First-principles data

crystal, symmetry, system, theory, remark, net magnetization [μ_B/atom]
AuVO2, R-3m, under uniaxial strain of +2.25% in the [0001] direction, rVV10, -, 0.3
Zr3VC4, Pm-3m, at the lattice parameters of Zr3TaC4, PW91, -, 0.0
CaRuO2Se, P4/mmm, at 15 gigapascals, LDA, doubtful, 0.0
VCo2Pb, Fm-3m, -, r²SCAN, -, 0.7